{"formula": "chalcopyrite copper indium selenide", "xc": "r²SCAN", "magnetic moment [μB per atom]": 0.00}